DFT results

InSeS₂ [P1]; optB86b-vdW (remark: doubtful: it includes the strain energy of another functional's geometry); energy of mixing ΔE_mix (reference states: InSe₃ and InS₃, both in space group P1) -0.244 meV/atom